First-principles data

HgSi2O5 (space group Pbcn) by r2SCAN0 → computed VBM–CBM gap 6.32 eV
Se2S (space group P21/c) by HSE06 hybrid DFT → computed min. direct gap 2.56 eV
GeSi (space group Pnma) by HSE06 hybrid DFT → computed VBM–CBM gap 0.81 eV [experiment: Si0.5Ge0.5 (alloy, amorphous): optical gap 1.45 eV (film, hydrogenated a-Si,Ge:H, about 50 at.% Ge, glow discharge, Tauc plot)]
K2SrAs6 (space group Pa-3) by HSE06 hybrid DFT → formation energy from the elements -0.39 eV per atom
In2PTe (space group P-3m1) by HSE06 hybrid DFT → computed VBM–CBM gap 1.19 eV
Hf4RhN2 (space group I4/mmm) by DFT (PBEsol) → compression modulus 212 GPa
La2YMg2 (space group I4/mmm) by DFT (PBEsol) → compression modulus 32 GPa
AgAuAs2Te2 (space group Cc) by r2SCAN+rVV10 → formation energy from the elements -0.01 eV per atom
MgCd2ZnAs4(100) surface (space group P21) by r2SCAN meta-GGA → specific surface energy 0.57 J/m²
LuMg2S3 (space group P-3m1), (0001) surface by r2SCAN+rVV10 → specific surface energy 0.81 J/m²
Ba13GeO14 (space group P21/m) by r2SCAN meta-GGA → net magnetic moment μ 0.00 μB per atom
YZrN2 (space group P63/mmc) by r2SCAN+rVV10, from the optical spectrum → Drude plasma energy ħω_p 2.81 eV
Ga5As5H5IBr4 (space group Cm) by r2SCAN+rVV10 → net magnetic moment μ 0.00 μB per atom
La2Pd3Si5 (space group Ibam) by r2SCAN, for the best-conducting or the mean polarisation (remark: above a zero of ε1 at 1.58 eV that is too damped to count) → lowest plasmon energy ħω_p (highest-conductivity or averaged polarization) 15.39 eV
Lu2BC2 (space group I4/mmm) by DFT (PBEsol) → net magnetic moment μ 0.00 μB per atom
MoO3 (space group P-1) by r2SCAN meta-GGA → shear modulus 34 GPa, Young's modulus (Y) 77 GPa